First-principles data

## La3Ni4In2 intermetallic (space group C2/m, #12)
PET-OMat-S (machine-learned potential) results
K0: 72 GPa